Computed values

formula & space group & theory & number of electrons in occupied 2p states per C atom & band center ε_2p − E$_{VBM}$ of occupied C states [eV] & number of electrons in occupied 2p states per O atom & band center ε_2p − E$_{VBM}$ of occupied O states [eV] \\
\hline
C24H32N6NiO12 & P-1 & r2SCAN+rVV10 & 2.4 & -5.93 & 4.7 & -4.26 \\